DFT results

## beta-TeI (C2/m, no. 12)
r2SCAN shifted to the HSE06 gap + SOC results
computed optical absorption onset relative to Eg: 0.23 eV
direct absorption edge (α = 10 μm⁻¹): 1.71 eV
direct optical absorption coefficient α at λ = 589 nm: 22 per μm
ideal PCE at 0.5 μm absorber thickness (direct transitions only): 26.2 %

## ordered GaSb0.5As0.5 (I-42d, no. 122)
r2SCAN+rVV10 shifted to the HSE06 gap results
computed optical absorption onset relative to Eg: 0.10 eV
direct absorption edge (α = 10 μm⁻¹): 2.27 eV
direct optical absorption coefficient α at λ = 589 nm: 6.4 per μm
ideal PCE at 0.5 μm absorber thickness (direct transitions only): 28.8 %

## BaBe8As6 (R-3, no. 148)
r2SCAN shifted to the HSE06 gap results
computed optical absorption onset relative to Eg: 0.68 eV
direct absorption edge (α = 10 μm⁻¹): 2.78 eV
direct optical absorption coefficient α at λ = 589 nm: 4.2 per μm
ideal PCE at 0.5 μm absorber thickness (direct transitions only): 13.6 %

## Cs3TmY2Te6 (C2/m, no. 12)
r2SCAN+rVV10 shifted to the HSE06 gap results
remark: 4f levels left out
computed optical absorption onset relative to Eg: 0.93 eV
direct absorption edge (α = 10 μm⁻¹): 2.96 eV
direct optical absorption coefficient α at λ = 589 nm: 0.00 per μm
ideal PCE at 0.5 μm absorber thickness (direct transitions only): 4.0 %

## NaU3O5S3 (P-62m, no. 189)
r2SCAN shifted to the HSE06 gap results
computed optical absorption onset relative to Eg: 0.20 eV
direct absorption edge (α = 10 μm⁻¹): 2.17 eV
ideal PCE at 0.5 μm absorber thickness (direct transitions only): 21.1 %

## Li2CaGeSe4 (I-42m)
r2SCAN shifted to the HSE06 gap results
computed optical absorption onset relative to Eg: 1.12 eV
direct absorption edge (α = 10 μm⁻¹): 3.74 eV
direct optical absorption coefficient α at λ = 589 nm: 0.00 per μm
ideal PCE at 0.5 μm absorber thickness (direct transitions only): 3.3 %

## Tl2TaBr2Cl4 (C2/m)
r2SCAN+rVV10 shifted to the HSE06 gap results
computed optical absorption onset relative to Eg: 0.28 eV
direct absorption edge (α = 10 μm⁻¹): 2.63 eV
direct optical absorption coefficient α at λ = 589 nm: 0.25 per μm
ideal PCE at 0.5 μm absorber thickness (direct transitions only): 12.3 %

## CuCrHfS4 (Imma, no. 74)
r2SCAN shifted to the HSE06 gap results
computed optical absorption onset relative to Eg: 0.06 eV
direct absorption edge (α = 10 μm⁻¹): 2.13 eV
direct optical absorption coefficient α at λ = 589 nm: 9.5 per μm
ideal PCE at 0.5 μm absorber thickness (direct transitions only): 30.7 %

## Pd3As2S8 (P-3m1)
r2SCAN+rVV10 shifted to the HSE06 gap results
computed optical absorption onset relative to Eg: 0.16 eV
direct absorption edge (α = 10 μm⁻¹): 2.88 eV
direct optical absorption coefficient α at λ = 589 nm: 0.00 per μm
ideal PCE at 0.5 μm absorber thickness (direct transitions only): 15.6 %

## RaMn2O3 (Immm, no. 71)
r2SCAN+U shifted to the HSE06 gap results
computed optical absorption onset relative to Eg: 0.96 eV
direct absorption edge (α = 10 μm⁻¹): 4.67 eV
direct optical absorption coefficient α at λ = 589 nm: 0.00 per μm
ideal PCE at 0.5 μm absorber thickness (direct transitions only): 2.4 %

## C16H14N4O4 (P-1)
r2SCAN+rVV10 shifted to the HSE06 gap results
computed optical absorption onset relative to Eg: 0.04 eV
direct absorption edge (α = 10 μm⁻¹): 2.19 eV
direct optical absorption coefficient α at λ = 589 nm: 0.00 per μm
ideal PCE at 0.5 μm absorber thickness (direct transitions only): 14.2 %

## RbLiPbS2 (C2/m, no. 12)
r2SCAN+rVV10 shifted to the HSE06 gap results
computed optical absorption onset relative to Eg: 0.12 eV
direct absorption edge (α = 10 μm⁻¹): 3.46 eV
direct optical absorption coefficient α at λ = 589 nm: 0.00 per μm
ideal PCE at 0.5 μm absorber thickness (direct transitions only): 9.2 %

## C17H11Cl2N3O (P-1)
r2SCAN+rVV10 shifted to the HSE06 gap results
computed optical absorption onset relative to Eg: 0.08 eV
direct absorption edge (α = 10 μm⁻¹): 3.19 eV
direct optical absorption coefficient α at λ = 589 nm: 0.00 per μm
ideal PCE at 0.5 μm absorber thickness (direct transitions only): 2.8 %

## SrAgP (P63/mmc, no. 194)
r2SCAN shifted to the HSE06 gap results
computed optical absorption onset relative to Eg: 0.04 eV
direct absorption edge (α = 10 μm⁻¹): 2.19 eV
direct optical absorption coefficient α at λ = 589 nm: 8.5 per μm
ideal PCE at 0.5 μm absorber thickness (direct transitions only): 27.7 %

## Pb4Gd3BiO14 (R-3m)
r2SCAN shifted to the HSE06 gap results
computed optical absorption onset relative to Eg: 0.85 eV
direct absorption edge (α = 10 μm⁻¹): 3.42 eV
direct optical absorption coefficient α at λ = 589 nm: 0.00 per μm
ideal PCE at 0.5 μm absorber thickness (direct transitions only): 2.4 %

## La9Ni5O19 (Fmm2)
r2SCAN+U shifted to the HSE06 gap results
computed optical absorption onset relative to Eg: 0.33 eV
direct absorption edge (α = 10 μm⁻¹): 1.73 eV
direct optical absorption coefficient α at λ = 589 nm: 11 per μm
ideal PCE at 0.5 μm absorber thickness (direct transitions only): 21.4 %

## ordered AgI0.5Br0.5 (I-42d, no. 122)
r2SCAN+rVV10 shifted to the HSE06 gap results
computed optical absorption onset relative to Eg: 0.02 eV
direct absorption edge (α = 10 μm⁻¹): 3.96 eV
direct optical absorption coefficient α at λ = 589 nm: 0.00 per μm
ideal PCE at 0.5 μm absorber thickness (direct transitions only): 13.3 %

## Tl2AgUBr8 (P2/m, no. 10)
r2SCAN+U shifted to the HSE06 gap results
computed optical absorption onset relative to Eg: 0.10 eV
direct absorption edge (α = 10 μm⁻¹): 2.08 eV
direct optical absorption coefficient α at λ = 589 nm: 10 per μm
ideal PCE at 0.5 μm absorber thickness (direct transitions only): 24.7 %

## RbPuSnS3 (P21/m)
r2SCAN+rVV10 shifted to the HSE06 gap results
computed optical absorption onset relative to Eg: 0.10 eV
direct absorption edge (α = 10 μm⁻¹): 2.83 eV
direct optical absorption coefficient α at λ = 589 nm: 3.3 per μm
ideal PCE at 0.5 μm absorber thickness (direct transitions only): 25.3 %

## K4U3Si4O17 (C2/m)
r2SCAN+U shifted to the HSE06 gap results
computed optical absorption onset relative to Eg: 0.27 eV
direct absorption edge (α = 10 μm⁻¹): 2.91 eV
direct optical absorption coefficient α at λ = 589 nm: 0.00 per μm
ideal PCE at 0.5 μm absorber thickness (direct transitions only): 4.2 %

## La2GeAt2 (P-3m1, no. 164)
r2SCAN shifted to the HSE06 gap + SOC results
computed optical absorption onset relative to Eg: 0.29 eV
direct absorption edge (α = 10 μm⁻¹): 0.80 eV
direct optical absorption coefficient α at λ = 589 nm: 20 per μm
ideal PCE at 0.5 μm absorber thickness (direct transitions only): 7.8 %

## BiAuS2 (P1)
r2SCAN shifted to the HSE06 gap + SOC results
computed optical absorption onset relative to Eg: 0.44 eV
direct absorption edge (α = 10 μm⁻¹): 1.78 eV
direct optical absorption coefficient α at λ = 589 nm: 25 per μm
ideal PCE at 0.5 μm absorber thickness (direct transitions only): 19.9 %

## K3Np2PuS6 (C2/m, no. 12)
r2SCAN+rVV10 shifted to the HSE06 gap results
computed optical absorption onset relative to Eg: 0.29 eV
direct absorption edge (α = 10 μm⁻¹): 1.67 eV
direct optical absorption coefficient α at λ = 589 nm: 13 per μm
ideal PCE at 0.5 μm absorber thickness (direct transitions only): 23.5 %

## C26H18Cl2N2Pd (P-1, no. 2)
r2SCAN+rVV10 shifted to the HSE06 gap results
computed optical absorption onset relative to Eg: 0.07 eV
direct absorption edge (α = 10 μm⁻¹): 2.87 eV
direct optical absorption coefficient α at λ = 589 nm: 0.00 per μm
ideal PCE at 0.5 μm absorber thickness (direct transitions only): 10.8 %

## Ba2CeAg5S6 (C2/m, no. 12)
r2SCAN shifted to the HSE06 gap results
computed optical absorption onset relative to Eg: 1.29 eV
direct absorption edge (α = 10 μm⁻¹): 4.18 eV
direct optical absorption coefficient α at λ = 589 nm: 0.00 per μm
ideal PCE at 0.5 μm absorber thickness (direct transitions only): 2.9 %

## CsBeUS4 (P21/m, no. 11)
r2SCAN+rVV10 shifted to the HSE06 gap results
computed optical absorption onset relative to Eg: 0.00 eV
direct absorption edge (α = 10 μm⁻¹): 1.47 eV
direct optical absorption coefficient α at λ = 589 nm: 9.6 per μm
ideal PCE at 0.5 μm absorber thickness (direct transitions only): 31.7 %

## Li2PbRh2O6 (C2/m, no. 12)
r2SCAN shifted to the HSE06 gap results
computed optical absorption onset relative to Eg: 0.45 eV
direct absorption edge (α = 10 μm⁻¹): 2.79 eV
direct optical absorption coefficient α at λ = 589 nm: 0.00 per μm
ideal PCE at 0.5 μm absorber thickness (direct transitions only): 7.3 %

## Ba8Bi4OF2 (I4/mmm)
r2SCAN+rVV10 shifted to the HSE06 gap results
computed optical absorption onset relative to Eg: 0.35 eV
direct absorption edge (α = 10 μm⁻¹): 2.23 eV
direct optical absorption coefficient α at λ = 589 nm: 8.4 per μm
ideal PCE at 0.5 μm absorber thickness (direct transitions only): 22.0 %

## K3LiNiO4 (C2/c)
r2SCAN+U shifted to the HSE06 gap results
computed optical absorption onset relative to Eg: 0.03 eV
direct absorption edge (α = 10 μm⁻¹): 1.57 eV
direct optical absorption coefficient α at λ = 589 nm: 29 per μm
ideal PCE at 0.5 μm absorber thickness (direct transitions only): 27.9 %

## Cs2KAu3Bi2 (R-3m, no. 166)
r2SCAN+rVV10 shifted to the HSE06 gap results
computed optical absorption onset relative to Eg: 0.36 eV
direct absorption edge (α = 10 μm⁻¹): 1.91 eV
direct optical absorption coefficient α at λ = 589 nm: 21 per μm
ideal PCE at 0.5 μm absorber thickness (direct transitions only): 19.7 %

## LaMg3As3 (P63/mmc)
r2SCAN+rVV10 shifted to the HSE06 gap results
computed optical absorption onset relative to Eg: 0.70 eV
direct absorption edge (α = 10 μm⁻¹): 2.27 eV
direct optical absorption coefficient α at λ = 589 nm: 4.8 per μm
ideal PCE at 0.5 μm absorber thickness (direct transitions only): 14.2 %

## Tl6UO6 (R-3, no. 148)
r2SCAN shifted to the HSE06 gap results
computed optical absorption onset relative to Eg: 0.03 eV
direct absorption edge (α = 10 μm⁻¹): 3.53 eV
direct optical absorption coefficient α at λ = 589 nm: 0.00 per μm
ideal PCE at 0.5 μm absorber thickness (direct transitions only): 7.1 %